Simulation summary

compound; symmetry; system; functional; walk-off of the best phase-matched direction at 1064 nm [degrees]; birefringence at 1064 nm; shortest phase-matched harmonic [nm]
Pb(IO3)F; Pm; wavelength: 1064; crystal optics for second-harmonic generation (r2SCAN's bands, shifted to HSE06's gap); 6.9; 0.216; 264